crystal, symmetry, functional, volume [Å³ per atom]
Al5P3As2, R3m, MACE-MPA-0 (machine-learned potential), 22